First-principles data

At the HSE06 hybrid DFT level, the v(Ti)× defect (next to 4 Al, 6 Cu and 4 Ti) in monoclinic Al₂Cu₃CoTi₂ (Pm) (32-atom cell) shows a density of states N(E) averaged over approximately E_F ± 0.4 eV of 0.403 states/eV per atom.
According to r²SCAN+D3(BJ), the v(Mg)× defect in orthorhombic MgB₂C₂ (Pnnm) (60-atom cell, from the pure elements) (remark: doubtful: it includes the strain energy of another functional's geometry) has a formation enthalpy of 3.1 eV.
According to HSE06 hybrid DFT, tetragonal SnScSr(100) surface (P4/nmm) (9.5 Å film) has a calculated band gap of 0.2 eV.
According to HSE12s, rhombohedral Mo₆V(101̄1) surface (R3̄m) (11.2 Å film) has a calculated band gap of 0.0 eV.
According to HSE06 hybrid DFT, the v(Rb)× defect in tetragonal PdKRb₂F₆ (I4/m) (30-atom cell, from the pure elements) (remark: doubtful: it includes the strain energy of another functional's geometry) has a formation enthalpy of 3.4 eV.
According to r2SCAN meta-GGA, tetragonal Hf₅C₄N(110) surface (I4/m) (10.3 Å film) has a calculated band gap of 0.0 eV.
At the GGA-PBEsol level, Zn2HgO3 (C2/m) shows a G_H of 22.46 GPa, an isotropic Young's modulus in the Voigt–Reuss–Hill (VRH) scheme of 63.97 GPa, a VRH Poisson's ratio of 0.424, a speed of sound (longitudinal, polycrystalline) of 4.400 km/s, a S-wave velocity of the polycrystalline material of 1.599 km/s and a θ_D^el of 236.5 K.
At the HSE06 hybrid DFT level, the (110) surface of YSc8 (I4/mmm) (20.7 Å film) shows a density of states N(E) averaged over approximately E_F ± 0.2 eV of 1.556 states/eV per atom.
At the rev-vdW-DF2 level, a 2D slab of 2H-tungsten(IV) telluride (1 layer) shows an E_vac − E_VBM of 4.9 eV.
According to OFR2, the v(Au)× defect in cubic InAu₃ (Pm3̄m) (32-atom cell) has a density of states N(E) averaged over approximately E_F ± 0.4 eV of 0.347 states/eV per atom.
According to r²SCAN+SOC, the (110) surface of Ca3Pd2Au (P4/mmm) (7.4 Å film) has a density of states N(E) averaged over approximately E_F ± 0.2 eV of 0.324 states/eV per atom.
At the GGA-PBEsol level, cubic CrSc₂H₆(111) surface (Fm3̄m) (11.2 Å film) shows a surface energy of 1.1 J/m².
According to GGA-PBEsol, rhombohedral ZrHf₃C₂N₂(112̄0) surface (R3m) (6.5 Å film) has a work function of 3.4 eV.
According to HSE06 hybrid DFT, hexagonal ZnAuTi₄C₂ (P6̄m2) has a density of states N(E) averaged over approximately E_F ± 0.2 eV of 0.482 states/eV per atom.
At the CAM-B3LYP level, Tl6SI4 (P4/mnc) shows a calculated largest gap near E_F of 4.741 eV and a calculated HOMO-LUMO gap of 4.741 eV. When it is measured, the band gap is 2.04 eV (direct).
At the r2SCAN meta-GGA level, the P(O) defect (site 1 of 3) in rhombohedral ZnMg₅O₆ (R32) (1 in 24) shows a total spin moment m_s of the cell of 1 Bohr magnetons and a maximum site-projected spin moment of 0.423 Bohr magnetons.
At the r2SCAN meta-GGA level, the (100) surface of BaVNiAs2 (I-4m2) (4.0 Å film) shows a magnetic moment per atom of 0.2 μ_B/atom.
According to r²SCAN+SOC, the v(Ti)× defect (6-fold site) in hexagonal SnTi₄N₂O (P6̄m2) (32-atom cell, from the pure elements) (remark: doubtful: it includes the strain energy of another functional's geometry) has a formation enthalpy of 1.4 eV.
According to HISS, tetragonal Ni₂SrP₂(100) surface (I4/mmm) (7.8 Å film) has a density of states N(E) averaged over approximately E_F ± 0.2 eV of 0.381 states/eV per atom.
According to GGA-PBEsol, monoclinic Sn₃Pd₂Ca₃(010) surface (C2/m) (11.5 Å film) has a surface energy of 1.2 J/m².
According to r2SCAN meta-GGA, orthorhombic Ni₂PtB (Cmcm) has a formation energy from the elements of -0.2 eV per atom.
At the r2SCAN meta-GGA level, tetragonal AgPd₂Ca₃ (P4/mmm) shows a cell parameter a of 3.558 Å and a c of 10.76 Å.
At the HSE06 hybrid DFT level, the Ga(In) defect (next to 4 P) in tetragonal AlIn₄P₃Sb₂ (I4̄m2) (1 in 12) shows a calculated largest gap near E_F of 0.918 eV and a calculated HOMO-LUMO gap of 0.918 eV.
At the r2SCAN meta-GGA level, tetragonal Cu₈Ge(100) surface (I4/mmm) (3.8 Å film) shows a work function of 4.2 eV.
According to HSE03, the Al(Rh)× defect (site 1 of 2) in cubic Al₁₆Rh₇Ti₆ (Fm3̄m) (29-atom cell) has a density of states N(E) averaged over approximately E_F ± 0.4 eV of 0.267 states/eV per atom.
According to vdW-DF3-opt1, the Ti(Mo)× defect in tetragonal AlMo₂Ti₃ (P4/mmm) (24-atom cell) has a density of states N(E) averaged over approximately E_F ± 0.4 eV of 1.022 states/eV per atom.
At the HSE06 hybrid DFT level, the v(Sr)× defect (site 1 of 4) in orthorhombic RhIrSr₆ (Amm2) (24-atom cell) shows a density of states N(E) averaged over approximately E_F ± 0.4 eV of 0.511 states/eV per atom.
At the r2SCAN meta-GGA level, monoclinic RuLa₆Te₅ (C2/m) shows a formation energy from the elements of -1.6 eV per atom.
According to HSE06 hybrid DFT, the Au(Pt) defect (site 2 of 2) in orthorhombic Pt₄ScMgSi₂ (Amm2) (1 in 12) has a substitution energy of 1.2 eV.
At the BEEF-vdW level, the Ga(Zn) defect (site 2 of 4) in monoclinic Zn₈VHf₃ (Cm) (1 in 24) (remark: doubtful: it includes the strain energy of another functional's geometry) shows a substitution energy of -0.4 eV.
According to GGA-PBEsol, tetragonal CuTiHf(110) surface (P4/nmm) (6.5 Å film) has a surface energy of 2.1 J/m².
According to r2SCAN meta-GGA, tetragonal Ni₃Pt₅ (P4/mmm) (remark: doubtful: it includes the strain energy of another functional's geometry) has a formation energy from the elements of -0.1 eV per atom.